Crystal & Case & Method & Remark & Relaxation volume (charge +2, Fermi level at the valence band top) [Å³] & Relaxation volume (charge +2, Fermi level at the conduction band bottom) [Å³] & Slope of the formation energy with tensile biaxial strain in the (001) plane (charge +2, Fermi level at the valence band top) [meV/%] & Slope of the formation energy with tensile strain under uniaxial stress along [100] (charge +2, Fermi level at the valence band top, minimum over orientations) [meV/%] & Slope of the formation energy with tensile strain under uniaxial stress along [100] (charge +2, Fermi level at the valence band top, maximum over orientations) [meV/%] \\
\hline
sapphire (aluminum(III) oxide) & hydrogen–carbon complex (H$_{\mathrm{i}}$–C$_{\mathrm{Al}}$), energetically preferred configuration in each charge state & HSE06 hybrid DFT & depends on the cell's size; not checked against measurements & 7.4 & 23.8 & 171 & 41 & 76 \\